DFT (LDA) gives HgI$_{3}$ (mercury iodide) (C2, No. 5) (remark: doubtful: it relaxed to a cell whose proportions differ from the given one's by over 8%) a volume per atom of 37.5 Å³ per atom.
SevenNet-0 (machine-learned potential) gives intermetallic AuRhIn$_{2}$ (P4/mmm, No. 123) a volume per atom of 18.7 Å³ per atom.